Calculated properties

crystal & space group & system & theory & calculated band gap [eV] \\
\hline
Ag2Al2SSe3 & C2 & - & DSH & 3.08 \\
CdZn$_2$In$_2$O$_6$ (cadmium zinc indium oxide) & No. 160 & at 2.5 GPa & r2SCAN+rVV10 & 0.86 \\